We ran ωB97M-V/SMD//B3LYP-D4 on the aqueous cleavage of the Si-O bond of Si(OH)2-O in the ring Si(OH)2O(SiH2O)4 (a cluster model of SiO2) by HF2⁻ with NH4⁺ (3 more waters included explicitly, 1 mol dm⁻³ etchant with its components already associated, proceeds associatively) (remark: this method missed its lab check) and found that its electronic energy of the reactant complex relative to the separated reactants is -54.1 kJ/mol, its electronic energy of the first transition state relative to the separated reactants (Si-F forms) is -32.1 kJ/mol, its electronic energy of the first intermediate relative to the separated reactants (adduct) is -49.1 kJ/mol, its electronic energy of the second transition state relative to the separated reactants (H transfer) is -44.1 kJ/mol, its electronic energy of the second intermediate relative to the separated reactants (adduct) is -38.1 kJ/mol and its electronic energy of the third transition state relative to the separated reactants (Si-O breaks) is -34.1 kJ/mol. We ran ωB97M-V/SMD//B3LYP-D4 on the aqueous cleavage of the Mo-O bond of MoO2(OH)-OMoO2OH (a cluster model of MoO3) by HCl (3 further explicit waters, etchant at 1 mol/L, its parts already together, a path on which the metal first binds the new group) (remark: this method missed its lab check; includes the metal's uptake of water; the metal may hold too few waters; forms with a further bridge, which can be much lower, were left out) and found that its electronic energy of the reactant complex relative to the separated reactants is -85.7 kJ/mol, its electronic energy of the first transition state relative to the separated reactants (Mo-Cl forms) is -69.1 kJ/mol, its electronic energy of the intermediate relative to the separated reactants (with the bond whole and a new group other than water on the metal) is -90.7 kJ/mol, its electronic energy of the second transition state relative to the separated reactants (Mo-O breaks and H transfer) is -44.9 kJ/mol and its electronic energy of the product complex relative to the separated reactants is -64.2 kJ/mol. When the aqueous oxidation of the Si-H bond of SiH3-H by peracetic acid with HF (3 further explicit waters, etchant at 1 mol/L, its parts already together, one-step oxidation) is calculated with ωB97M-V/SMD//B3LYP-D4 (remark: this method missed its lab check), the electronic energy of the reactant complex relative to the separated reactants is -12.6 kJ/mol, the electronic energy of the transition state relative to the separated reactants (Si-O forms, H-O forms, Si-H breaks, O-O breaks and 4 H transfers) is 100.0 kJ/mol and the electronic energy of the product complex relative to the separated reactants is -453.0 kJ/mol. When the breaking of the Ga-N bond in a cluster model of GaN, GaF2(H2O)-NHGa(OH)2(H2O), on reaction with OH⁻ in the aqueous phase (microsolvated by 3 additional H2O, c(etchant) = 1 mol/L, bond hydrolysis) is calculated with ωB97M-V/SMD//B3LYP-D4 (remark: this method missed its lab check; includes the metal's uptake of water; the metal may hold too few waters; forms with a further bridge, which can be much lower, were left out), the electronic energy of the reactant complex relative to the separated reactants is -147.3 kJ/mol, the electronic energy of the transition state relative to the separated reactants (Ga-N breaks) is -89.0 kJ/mol and the electronic energy of the product complex relative to the separated reactants is -151.1 kJ/mol. When the attack of HF in water that breaks the Si-Si bond of SiF3-Si(SiH3)(GeH3)2 (a model cluster for SiGe) (plus 3 explicit H2O, etchant conc. 1 M, proceeding associatively) is calculated with ωB97M-V/SMD//B3LYP-D4 (remark: this method missed its lab check), the electronic energy of the reactant complex relative to the separated reactants is -29.8 kJ/mol, the electronic energy of the first transition state relative to the separated reactants (Si-F forms and H transfer) is -25.7 kJ/mol, the electronic energy of the first intermediate relative to the separated reactants (adduct) is -59.7 kJ/mol, the electronic energy of the second transition state relative to the separated reactants (Si-Si breaks) is 30.3 kJ/mol, the electronic energy of the second intermediate relative to the separated reactants (with the bond broken and a new group on the center) is 17.8 kJ/mol and the electronic energy of the third transition state relative to the separated reactants (Si-O forms and H transfer) is 21.6 kJ/mol. We ran ωB97M-V/SMD//B3LYP-D4 on the aqueous cleavage of the Si-O bond of SiH(CH3)2-OSiH3 (a cluster model of a silylated oxide or low-k film) by OH⁻ (3 further explicit waters, etchant at 1 mol/L, associative path) (remark: this method missed its lab check) and found that its electronic energy of the reactant complex relative to the separated reactants is -26.0 kJ/mol, its electronic energy of the first transition state relative to the separated reactants (Si-O forms) is -6.6 kJ/mol, its electronic energy of the intermediate relative to the separated reactants (adduct) is -32.1 kJ/mol, its electronic energy of the second transition state relative to the separated reactants (Si-O breaks) is -19.6 kJ/mol and its electronic energy of the product complex relative to the separated reactants is -66.2 kJ/mol. We ran ωB97M-V/SMD//B3LYP-D4 on aqueous F⁻-assisted H2O2 oxidation of the Si-Si bond of SiH(SiH3)F-SiH3, a cluster model for silicon (3 extra waters included explicitly, relative to the preassociated etchant at 1 M, multistep oxidation path) (remark: this method missed its lab check) and found that its electronic energy of the reactant complex relative to the separated reactants is -36.8 kJ/mol, its electronic energy of the intermediate relative to the separated reactants (adduct) is -34.4 kJ/mol, its electronic energy of the second transition state relative to the separated reactants (Si-O forms, Si-Si breaks, O-O breaks and 3 H transfers) is 6.6 kJ/mol and its electronic energy of the product complex relative to the separated reactants is -596.9 kJ/mol. When the reaction of Si(OH)F2-OH with HF and H3PO4 in water that cleaves its Si-O bond (3 more waters included explicitly, 1 mol dm⁻³ etchant with its components already associated, proceeds associatively) is calculated with ωB97M-V/SMD//B3LYP-D4 (remark: this method missed its lab check), the electronic energy of the reactant complex relative to the separated reactants is -42.2 kJ/mol, the electronic energy of the first transition state relative to the separated reactants (Si-F forms) is -36.0 kJ/mol, the electronic energy of the first intermediate relative to the separated reactants (adduct) is -69.2 kJ/mol, the electronic energy of the second transition state relative to the separated reactants (H transfer) is -50.2 kJ/mol, the electronic energy of the second intermediate relative to the separated reactants (adduct) is -57.6 kJ/mol and the electronic energy of the product complex relative to the separated reactants is -50.9 kJ/mol. We ran ωB97M-V/SMD//B3LYP-D4 on the aqueous cleavage of the Si-Si bond of Si(OH)3-SiF3 (a cluster model of silicon) by water (3 further explicit waters, in pure water, associative path) (remark: this method missed its lab check) and found that its electronic energy of the reactant complex relative to the separated reactants is -45.5 kJ/mol, its electronic energy of the first transition state relative to the separated reactants (Si-O forms) is -24.3 kJ/mol, its electronic energy of the first intermediate relative to the separated reactants (adduct) is -30.9 kJ/mol, its electronic energy of the second transition state relative to the separated reactants (Si-Si breaks and H transfer) is 5.9 kJ/mol, its electronic energy of the second intermediate relative to the separated reactants (with the bond broken and a new group on the center) is -46.5 kJ/mol and its electronic energy of the third transition state relative to the separated reactants (H transfer) is -34.2 kJ/mol. We ran ωB97M-V/SMD//B3LYP-D4 on the aqueous-phase reaction of H2O with SiF3-SiH2OH (Si cluster model) that breaks the Si-Si bond (microsolvated by 3 additional waters, in pure water, associative channel) (remark: this method missed its lab check) and found that its electronic energy of the reactant complex relative to the separated reactants is -38.8 kJ/mol, its electronic energy of the first transition state relative to the separated reactants (Si-O forms and H transfer) is -19.1 kJ/mol, its electronic energy of the first intermediate relative to the separated reactants (adduct) is -50.7 kJ/mol, its electronic energy of the second transition state relative to the separated reactants (Si-Si breaks) is 34.7 kJ/mol, its electronic energy of the second intermediate relative to the separated reactants (with the bond broken and a new group on the center) is 23.8 kJ/mol and its electronic energy of the third transition state relative to the separated reactants (2 H transfers) is 37.6 kJ/mol. When Si-O cleavage in Si(CH2CH2CF3)(OH)2-OSiH3, a model cluster for a low-k film or a monolayer of silane, by HF(aq) accompanied by H3O⁺ (3 more waters included explicitly, 1 mol dm⁻³ etchant with its components already associated, proceeds associatively) is calculated with ωB97M-V/SMD//B3LYP-D4 (remark: this method missed its lab check), the electronic energy of the reactant complex relative to the separated reactants is -44.4 kJ/mol, the electronic energy of the first transition state relative to the separated reactants (Si-F forms and 3 H transfers) is -11.2 kJ/mol, the electronic energy of the first intermediate relative to the separated reactants (adduct) is -57.0 kJ/mol, the electronic energy of the second transition state relative to the separated reactants (H transfer) is -22.2 kJ/mol, the electronic energy of the second intermediate relative to the separated reactants (adduct) is -28.8 kJ/mol and the electronic energy of the third transition state relative to the separated reactants (H transfer) is -24.0 kJ/mol. When bond-breaking attack by aqueous OH⁻, with N(CH3)4⁺ present, on the Si–O bond of the low-k SiOCH model cluster Si(CH3)(OH)2–OSi(OH)3 (3 more waters included explicitly, 1 mol dm⁻³ etchant with its components already associated, proceeds associatively) is calculated with ωB97M-V/SMD//B3LYP-D4 (remark: this method missed its lab check), the electronic energy of the reactant complex relative to the separated reactants is -113.9 kJ/mol, the electronic energy of the first transition state relative to the separated reactants (Si-O forms) is -54.8 kJ/mol, the electronic energy of the intermediate relative to the separated reactants (adduct) is -75.4 kJ/mol, the electronic energy of the second transition state relative to the separated reactants (Si-O breaks) is -52.7 kJ/mol and the electronic energy of the product complex relative to the separated reactants is -99.2 kJ/mol. We ran ωB97M-V/SMD//B3LYP-D4 on hydrolysis of the Al–O bond in the Al2O3 cluster model AlCl2(H2O)-OAl(OH)2(H2O) by H2O in aqueous solution (hydrolysis pathway, in pure water, 3 extra water molecules treated explicitly) (remark: this method missed its lab check; includes the metal's uptake of water; the metal may hold too few waters; forms with a further bridge, which can be much lower, were left out) and found that its electronic energy of the reactant complex relative to the separated reactants is -108.6 kJ/mol, its electronic energy of the transition state relative to the separated reactants (Al-O breaks) is -60.7 kJ/mol and its electronic energy of the product complex relative to the separated reactants is -87.4 kJ/mol. When the cleavage of the Al–O bond by HF in water for the AlF2(H2O)-OAl(OH)2(H2O) cluster model of Al2O3 (3 additional explicit water molecules, 1 M etchant, pathway in which the metal first binds the incoming group) is calculated with ωB97M-V/SMD//B3LYP-D4 (remark: this method missed its lab check; includes the metal's uptake of water; the metal may hold too few waters; forms with a further bridge, which can be much lower, were left out), the electronic energy of the reactant complex relative to the separated reactants is -108.4 kJ/mol, the electronic energy of the first transition state relative to the separated reactants (Al-F forms) is -82.1 kJ/mol, the electronic energy of the intermediate relative to the separated reactants (with the bond whole and a new group other than water on the metal) is -144.5 kJ/mol, the electronic energy of the second transition state relative to the separated reactants (Al-O breaks) is -96.1 kJ/mol and the electronic energy of the product complex relative to the separated reactants is -123.7 kJ/mol. When HF2⁻-mediated Si–O bond breaking with NH4⁺ participation in the SiO2 model compound Si(OSiH3)3-OSiH3 in water (3 more waters included explicitly, 1 mol dm⁻³ etchant with its components already associated, proceeds associatively) is calculated with ωB97M-V/SMD//B3LYP-D4 (remark: this method missed its lab check), the electronic energy of the reactant complex relative to the separated reactants is -35.2 kJ/mol, the electronic energy of the first transition state relative to the separated reactants (Si-F forms) is -25.3 kJ/mol, the electronic energy of the intermediate relative to the separated reactants (adduct) is -41.7 kJ/mol, the electronic energy of the second transition state relative to the separated reactants (Si-O breaks and 2 H transfers) is -14.7 kJ/mol and the electronic energy of the product complex relative to the separated reactants is -71.4 kJ/mol. We ran ωB97M-V/SMD//B3LYP-D4 on the aqueous cleavage of the Ga-O bond of Ga(OH)2(H2O)-OZn(OH)(H2O)2 (a cluster model of an oxide of In, Ga, Zn or Sn, such as IGZO or ITO) by oxalic acid (3 additional explicit water molecules, 1 M etchant, pathway in which the metal first binds the incoming group) (remark: this method missed its lab check; includes the metal's uptake of water; the metal may hold too few waters; forms with a further bridge, which can be much lower, were left out) and found that its electronic energy of the reactant complex relative to the separated reactants is -137.8 kJ/mol, its electronic energy of the second intermediate relative to the separated reactants (with the bond whole and a new group other than water on the metal) is -174.0 kJ/mol, its electronic energy of the third transition state relative to the separated reactants (Ga-O breaks and H transfer) is -103.4 kJ/mol and its electronic energy of the product complex relative to the separated reactants is -146.7 kJ/mol. We ran ωB97M-V/SMD//B3LYP-D4 on Ge–Ge bond rupture on HF2⁻ attack in aqueous medium (germanium represented by the cluster GeH2(GeH3)–GeH3) (direct reaction in 1 M etchant without forming an adduct, 6 extra explicit solvent waters) (remark: this method missed its lab check) and found that its electronic energy of the reactant complex relative to the separated reactants is -15.3 kJ/mol, its electronic energy of the intermediate relative to the separated reactants (with the bond broken and a new group on the center) is 101.8 kJ/mol, its electronic energy of the second transition state relative to the separated reactants (H transfer) is 112.2 kJ/mol and its electronic energy of the product complex relative to the separated reactants is -13.1 kJ/mol. We ran ωB97M-V/SMD//B3LYP-D4 on the aqueous cleavage of the Ge-Ge bond of Ge(GeH3)(OH)2-GeH3 (a cluster model of germanium) by F⁻ (2 further explicit waters, etchant at 1 mol/L, associative path) (remark: this method missed its lab check) and found that its electronic energy of the reactant complex relative to the separated reactants is -50.6 kJ/mol, its electronic energy of the first transition state relative to the separated reactants (Ge-F forms) is -23.4 kJ/mol, its electronic energy of the first intermediate relative to the separated reactants (adduct) is -33.6 kJ/mol, its electronic energy of the second transition state relative to the separated reactants (Ge-Ge breaks) is 27.0 kJ/mol, its electronic energy of the second intermediate relative to the separated reactants (with the bond broken and a new group on the center) is 27.9 kJ/mol and its electronic energy of the third transition state relative to the separated reactants (H transfer) is 62.0 kJ/mol. We ran ωB97M-V/SMD//B3LYP-D4 on the aqueous cleavage of the Si-H bond of Si(SiH3)3-H (a cluster model of silicon) by HF (2 further explicit waters, etchant at 1 mol/L, associative path) (remark: this method missed its lab check) and found that its electronic energy of the reactant complex relative to the separated reactants is -18.1 kJ/mol, its electronic energy of the first transition state relative to the separated reactants (Si-F forms and 2 H transfers) is 61.8 kJ/mol, its electronic energy of the intermediate relative to the separated reactants (adduct) is 63.0 kJ/mol, its electronic energy of the second transition state relative to the separated reactants (Si-H breaks and 2 H transfers) is 94.8 kJ/mol and its electronic energy of the product complex relative to the separated reactants is -57.0 kJ/mol. We ran ωB97M-V/SMD//B3LYP-D4 on the aqueous-phase oxidation of Cd(OH)(H2O)2-TeH (a model cluster for CdTe) with Br2 at the Cd-Te bond (reactants plus 3 explicit H2O, etchant conc. 1 M, multistep oxidative route) (remark: this method missed its lab check; a structure keeps a stray imaginary mode; includes the metal's uptake of water; the metal may hold too few waters) and found that its electronic energy of the reactant complex relative to the separated reactants is -71.3 kJ/mol, its electronic energy of the first intermediate relative to the separated reactants (with the bond whole and no new group other than water on the metal) is -168.8 kJ/mol, its electronic energy of the second intermediate relative to the separated reactants (with the bond whole and no new group other than water on the metal after the oxidant has split) is -203.4 kJ/mol, its electronic energy of the third intermediate relative to the separated reactants (with the bond whole and no new group other than water on the metal after the oxidant has split) is -239.6 kJ/mol and its electronic energy of the product complex relative to the separated reactants is -287.3 kJ/mol. We ran ωB97M-V/SMD//B3LYP-D4 on the breaking of the In-N bond in a cluster model of InN, In(OH)F(H2O)-NHIn(OH)2(H2O), on reaction with OH⁻ in the aqueous phase (microsolvated by 3 additional H2O, c(etchant) = 1 mol/L, bond hydrolysis) (remark: this method missed its lab check; includes the metal's uptake of water; the metal may hold too few waters; forms with a further bridge, which can be much lower, were left out) and found that its electronic energy of the reactant complex relative to the separated reactants is -151.0 kJ/mol and its electronic energy of the product complex relative to the separated reactants is -150.3 kJ/mol. When Si-O scission by OH⁻(aq) in SiF3-OZr(OH)3 (Zr silicate cluster) (plus 3 explicit H2O, etchant conc. 1 M, proceeding associatively) is calculated with ωB97M-V/SMD//B3LYP-D4 (remark: this method missed its lab check; includes the metal's uptake of water; the metal may hold too few waters; forms with a further bridge, which can be much lower, were left out), the electronic energy of the reactant complex relative to the separated reactants is -162.2 kJ/mol, the electronic energy of the first transition state relative to the separated reactants (Si-O forms and H transfer) is -144.7 kJ/mol, the electronic energy of the first intermediate relative to the separated reactants (adduct) is -188.9 kJ/mol, the electronic energy of the second transition state relative to the separated reactants (2 H transfers) is -135.5 kJ/mol, the electronic energy of the second intermediate relative to the separated reactants (adduct) is -173.3 kJ/mol and the electronic energy of the third transition state relative to the separated reactants (Si-O forms and H transfer) is -146.9 kJ/mol. When the aqueous oxidation of the Si-Si bond of SiH(OSiH3)(SiH3)-SiH3 (a cluster model of silicon's native oxide) by H2O2 with HCl (3 further explicit waters, etchant at 1 mol/L, its parts already together, one-step oxidation) is calculated with ωB97M-V/SMD//B3LYP-D4 (remark: this method missed its lab check), the electronic energy of the reactant complex relative to the separated reactants is -26.9 kJ/mol, the electronic energy of the transition state relative to the separated reactants (2 Si-O bonds form, Si-Si breaks, O-O breaks and 2 H transfers) is 62.7 kJ/mol and the electronic energy of the product complex relative to the separated reactants is -564.6 kJ/mol.